Simulation summary

[RPBE] one Cu adatom on 0.25 ML S/Ru(0001) (remark: not checked against measurements; the added element's arrangement is assumed): lowest hopping diffusion barrier = 0.252 eV
[RPBE] isolated Ru adatom on Cu(100) with 25% Mo in the top layer (remark: not checked against measurements; the program warned about an electronic state; the added element's arrangement is assumed): lowest hopping diffusion barrier = 1.158 eV